Simulation summary

We ran r2SCAN meta-GGA on Sr2Ag2Ga in C2/c and found that its cell volume per atom is 26.5 Å^3/atom.
We ran HSE06 hybrid DFT on an In-on-Ge substitution (In_{Ge}) (site 1 of 2) in Ge2LaO8Ta in I-4 (1-in-4 replacement) (remark: doubtful: it includes the strain energy of another functional's geometry) and found that its substitution energy is 1.45 eV.